When tetragonal (P42/nmc) ZrO2 with Gd on 6.25% of the cation sites and Ta on 6.25% of the cation sites (stress-free, one quasi-random Zr28Gd2Ta2O64 cell) is calculated with LDA (remark: the same calculation in r2SCAN+rVV10 missed its lab check), the energy relative to the polar Pca21 phase is 0.5 meV per formula unit.

When antipolar orthorhombic HfO2 (Pbca) with 12.5 cat.% Gd, 6.25 cat.% Ge and charge-compensating oxygen vacancies (3.12% of O sites) (fully relaxed, single Hf26Gd4Ge2O62 SQS) is calculated with r2SCAN (remark: not checked against measurements; a more distorted form of the stress-free antipolar phase is lower), the energy relative to the polar Pca21 phase is 7.6 meV per formula unit.

When antipolar orthorhombic (Pbca) ZrO2 with uncompensated vacancies on 3.12% of the O sites (stress-free, Zr32O62 cell) is calculated with r2SCAN+rVV10 (remark: not checked against measurements), the energy relative to the polar Pca21 phase is -16.1 meV per formula unit.

We ran PBEsol on the tetragonal P42/nmc phase of ZrO2 with 12.5% Ce on cation sites, the dopants filling neighbouring cation planes one after another, planes normal to the polar phase's b axis (Zr28Ce4O64 supercell, zero stress) (remark: the same calculation in r2SCAN+rVV10 missed its lab check) and found that its energy relative to the polar Pca21 phase is 3.0 meV per formula unit.

When non-polar orthorhombic (Pbcn) HfO2 with Si on 6.25% of the cation sites, with the dopants filling adjacent cation planes in turn, normal to the polar phase's b axis (Hf30Si2O64 supercell, zero stress) is calculated with LDA (remark: not checked against measurements), the energy relative to the polar Pca21 phase is 75.6 meV per formula unit.

We ran LDA on charge-compensated Gd-doped tetragonal ZrO2 (P42/nmc) with Gd on 6.25% of cation sites and vacancies on 1.56% of O sites (fully relaxed, single Zr30Gd2O63 SQS) (remark: the same calculation in r2SCAN+rVV10 missed its lab check) and found that its energy relative to the polar Pca21 phase is -22.9 meV per formula unit.

When (Ga, F)-codoped Pbcn Hf0.5Zr0.5O2 with 6.25% of the cations replaced by Ga and 3.12% of the anions by F (fully relaxed, single Hf15Zr15Ga2O62F2 SQS) is calculated with HSE06 on r2SCAN+rVV10 geometries (remark: not checked against measurements), the energy relative to the polar Pca21 phase is 12.2 meV per formula unit.

We ran r2SCAN+rVV10 on monoclinic (P21/c) HfO2 with Ga on 12.5% of the cation sites and Nb on 12.5% of the cation sites (stress-free, one quasi-random Hf24Ga4Nb4O64 cell) (remark: not checked against measurements) and found that its energy relative to the polar Pca21 phase is -45.6 meV per formula unit.

When non-polar orthorhombic HfO2 (space group Pbcn) co-doped with 12.5 cat.% Al and 12.5 cat.% Nb (fully relaxed, single Hf24Al4Nb4O64 SQS) is calculated with PBEsol (remark: not checked against measurements), the energy relative to the polar Pca21 phase is -2.6 meV per formula unit.

When ZrO2:Y,Ga (P21/c monoclinic), Y on 3.12% and Ga on 3.12% of cation sites, compensating vacancies on 1.56% of O sites (fully relaxed, single Zr30YGaO63 SQS) is calculated with r2SCAN (remark: not checked against measurements), the energy relative to the polar Pca21 phase is -44.0 meV per formula unit.

We ran PBEsol on baddeleyite-type (P21/c) Hf0.5Zr0.5O2 with Sn substituting 6.25% of the cations and uncompensated vacancies on 3.12% of the O sites (fully relaxed, single Hf15Zr15Sn2O62 SQS) (remark: not checked against measurements) and found that its energy relative to the polar Pca21 phase is -34.5 meV per formula unit.

When charge-compensated Zn-doped tetragonal Hf0.5Zr0.5O2 (P42/nmc) with Zn on 9.38% of cation sites and vacancies on 4.69% of O sites (fully relaxed, single Zr15Hf14Zn3O61 SQS) is calculated with r2SCAN (remark: the same calculation in r2SCAN+rVV10 missed its lab check; the tetragonal cell is distorted, and is tetragonal only on average), the energy relative to the polar Pca21 phase is -35.5 meV per formula unit.

When orthorhombic antipolar ZrO2 (space group No. 61, Pbca) containing cerium on 12.5% of its cation sites (fully relaxed, single Zr28Ce4O64 SQS) is calculated with PBEsol (remark: not checked against measurements), the energy relative to the polar Pca21 phase is -1.9 meV per formula unit.

When charge-compensated Sc-doped tetragonal Hf0.5Zr0.5O2 (P42/nmc) with Sc on 6.25% of cation sites and vacancies on 1.56% of O sites (fully relaxed, single Hf15Zr15Sc2O63 SQS) is calculated with HSE06 on r2SCAN+rVV10 geometries (remark: the same calculation in r2SCAN+rVV10 missed its lab check), the energy relative to the polar Pca21 phase is 36.8 meV per formula unit.

We ran r2SCAN+rVV10 on ZrO2:La,Ge (P21/c monoclinic), La on 12.5% and Ge on 6.25% of cation sites, compensating vacancies on 3.12% of O sites (fully relaxed, single Zr26La4Ge2O62 SQS) (remark: not checked against measurements; the polar phase is strongly distorted; a more distorted form of the stress-free polar phase is lower) and found that its energy relative to the polar Pca21 phase is 6.9 meV per formula unit.

We ran r2SCAN on antipolar orthorhombic (Pbca) HfO2 with V on 12.5% of the cation sites and compensating vacancies on 3.12% of the cation sites (stress-free, one quasi-random Hf27V4O64 cell) (remark: not checked against measurements) and found that its energy relative to the polar Pca21 phase is 42.0 meV per formula unit.

When tetragonal P42/nmc HfO2 co-doped with La on 6.25% of cation sites and F on 3.12% of anion sites (fully relaxed, single Hf30La2O62F2 SQS) is calculated with LDA (remark: the same calculation in r2SCAN+rVV10 missed its lab check), the energy relative to the polar Pca21 phase is 47.5 meV per formula unit.

We ran r2SCAN+rVV10 on ZrO2 with the monoclinic P21/c structure and 3.12% cationic substitution by Sn (fully relaxed, single Zr31SnO64 SQS) (remark: not checked against measurements) and found that its energy relative to the polar Pca21 phase is -31.9 meV per formula unit.

We ran HSE06 on r2SCAN+rVV10 geometries on orthorhombic antipolar ZrO2 (space group No. 61, Pbca) containing germanium on 9.38% of its cation sites (fully relaxed, single Zr29Ge3O64 SQS) (remark: not checked against measurements; the polar phase is strongly distorted) and found that its energy relative to the polar Pca21 phase is 56.3 meV per formula unit.

When orthorhombic antipolar ZrO2 (space group No. 61, Pbca) containing titanium on 6.25% of its cation sites (fully relaxed, single Zr30Ti2O64 SQS) is calculated with r2SCAN (remark: not checked against measurements), the energy relative to the polar Pca21 phase is -4.8 meV per formula unit.

When antipolar Pbca-HfO2 with 3.12% of the host cations replaced by aluminum and 3.12% by niobium (fully relaxed, single Hf30AlNbO64 SQS) is calculated with LDA (remark: not checked against measurements), the energy relative to the polar Pca21 phase is -15.3 meV per formula unit.

When cation-anion co-doped HfO2 (Nb on 6.25% of metal sites, N on 3.12% of anion sites) in the antipolar orthorhombic Pbca phase (fully relaxed, single Hf30Nb2O62N2 SQS) is calculated with HSE06 on r2SCAN+rVV10 geometries (remark: not checked against measurements), the energy relative to the polar Pca21 phase is -11.1 meV per formula unit.

We ran r2SCAN+rVV10 on tetragonal (P42/nmc) ZrO2 with Gd on 3.12% of the cation sites, Ga on 3.12% of the cation sites and compensating vacancies on 1.56% of the O sites (stress-free, one quasi-random Zr30GdGaO63 cell) (remark: this method missed its lab check) and found that its energy relative to the polar Pca21 phase is -8.8 meV per formula unit.

When baddeleyite-type (P21/c) ZrO2 with La substituting 6.25% of the cations, dopant-compensating vacancies on 1.56% of the O sites and additional uncompensated vacancies on 1.56% of the O sites (fully relaxed, single Zr30La2O62 SQS) is calculated with r2SCAN+rVV10 (remark: not checked against measurements), the energy relative to the polar Pca21 phase is -9.5 meV per formula unit.